DFT results

Fe2Mo Laves phase (space group P63/mmc) | r2SCAN meta-GGA | mean Bader charge on molybdenum atoms: 0.32 e | mean Bader charge on iron atoms: -0.16 e